Computed values

According to hybrid DFT (HSE06), B on Ga's site next to Li on Ga's site in wurtzite GaN [P63mc] (net spin 1 μB at charge -1 and 0 μB at charge -2) has a ΔQ (-1/-2) of 1.71 amu^½ Å and a largest shift in atomic position between the relaxed -1 and -2 charge states of 0.25 Å.

At the HSE06 ΔSCF on r2SCAN+rVV10 geometries level, a C atom (in C12H33HfN4; bonded to 3 H and N; one of 4 alike) of reacted Hf(NEtMe)4 (turned into C12H33HfN4 (with H from the slab, on Ga and O)) on amorphous InGaZnO4 with 6.9 OH groups/nm² (surface concentration Γ = 0.43 nm⁻²) (remark: its lab check passed, but had no case like this; one small patch, and a learned potential made the glass; the surface is metastable, as it has a lower form; other products may be lower) shows a C 1s core ionization energy (relative to the vacuum level of the surface with no adsorbate, calibrated using one experimental peak) of 290.11 eV.

At the optB88-vdW//rev-vdW-DF2 level, the reaction HCl* → Cl* + H* on Ni-terminated δ-Ni2Si(100) (axes b < a < c) precovered with 2.9 PF3 per nm² (1.05 nm² surface supercell) (remark: the same calculation in rev-vdW-DF2 missed its lab check on clean surfaces' barriers; any barrier to entering the layer is left out) shows a transition-state energy relative to the gas-phase reactant of -0.43 eV.

According to DFT-PBEsol, the point defect Fe_Al in zinc blende AlP (uncharged, 5 unpaired e⁻) has a shortest Fe–P distance around Fe (×4) of 2.31 Å and a Fe–P bond-stretching stiffness for each of the 4 P atoms closest to Fe of 5.9 eV/Å².

At the LC-ωPBE level, near-interface trivalent silicon (two Si back bonds, one O back bond), Al2O3 on Si(001) (0.6 Å into the Si from interface 2, the lower (001) face of Si against Al2O3, total charge 0, reaction: Si• + HF → Si-F + H) (remark: one path at one site in one model; the released atom ends up bonded, not free; an end point may not be fully relaxed; not checked against measurements) shows an energy of the final state with respect to the neutral dangling bond plus free HF of -0.74 eV.

At the LAK on r2SCAN geometries level, an In atom (bonded to 5 O; 3.70 Å from the defect) at interstitial H (charge +1; as a hydroxyl; nearest metals In at 2.4 Å, In at 2.7 Å, In at 2.8 Å, In at 2.9 Å and In at 3.7 Å) in amorphous In2O3 (remark: such values missed their lab check, which had only other elements; a learned potential made the glass) shows a nuclear quadrupole interaction constant C_Q(¹¹⁵In) of -121 MHz.

At the B3LYP-D4/C-PCM with no outer waters level, [Ce(C5H8NO2)(H2O)7]²⁺(aq) (tricapped trigonal prismatic, doublet, ligand bound by 1 amine N and 1 carboxyl O; ligand, in any protonation state: L-prolinate) shows a Ce–O(carboxyl) bond length of 2.436 Å, a Ce–N(amine) distance of 2.650 Å, a shortest Ce–OH2 bond length of 2.623 Å and a longest Ce–O(aqua) distance of 2.651 Å.

According to HISS, the point defect Li_Al in w-AlN (total magnetization (μB): 1 for q = -1, 0 for q = -2) (remark: from an extrapolated curve; such barriers missed their lab check, and real ones can be far lower) has a classical barrier for hole capture at charge state -2 (configuration-coordinate diagram) of 0.58 eV.

According to r2SCAN + one-dimensional multiphonon theory with HSE06 coupling, the Mg_Hf–H_i pair in ordered Hf0.5Zr0.5O2 [Pc] (total magnetization (μB): 1 for q = -2, 0 for q = -3) (remark: one charge is never the lowest (negative U); the pair isn't bound at some charges; one vibration describes it poorly; the host also self-traps holes; from an extrapolated curve; other routes probably dominate; such values missed their lab check badly, and real capture can be far faster) has a direct NMP hole capture cross section, 300 K, charge state -3 of 8.9e-15 cm².

At the r2SCAN+rVV10 level, the etch step Cl(g) → Cl (on its neighbour Si), with the surface's C-Si (the named bond) parted (the first reaction of Cl• near the C-Si dimer bond of (*Si)2(*SiCl)CCl; C in place of the reacting Si atom) on (2×1) Si(100) with Cl on every dimer atom, one each (surface unit cell of 1.18 nm²) (remark: the etchant has already bound at the start; the saddle may be that of another motion; without the halogen atom's spin-orbit coupling) shows a zero-point vibrational energy correction to the TS energy, with separated reactants as the zero of energy of 0.01 eV.

At the DFT (r2SCAN) level, a Ga atom (neighbours O at 1.81, 1.86, 1.87 and 1.88 Å; nearest metal Ga at 3.06 Å; 2.45 Å from the defect) at interstitial H (charge +1; as a hydroxyl; nearest metals Ga at 2.5 Å, Zn at 2.6 Å, Ga at 2.7 Å, In at 2.7 Å and In at 2.8 Å) in a-InGaZnO (In:Ga:Zn = 1:1:2) (remark: such values missed their lab check; a learned potential made the glass; includes a lasting rearrangement of the glass) shows a ⁷¹Ga C_Q of -11.4 MHz and a η_Q of 0.69.

At the r2SCAN+rVV10 on rev-vdW-DF2 geometries level, an ordered monolayer of the amine C6H7N (R-NH2 → RNH2*, R = phenyl) on clean Cu(110) (remark: not checked against measurements; a thicker slab binds a little more weakly; a small difference, which magnifies errors) shows a differential reaction energy per molecule from 3.19 to 3.72 molecules/nm² (negative = favorable) of -1.0 eV and a differential reaction energy per molecule from 3.72 to 4.46 molecules/nm² (negative = favorable) of -0.7 eV.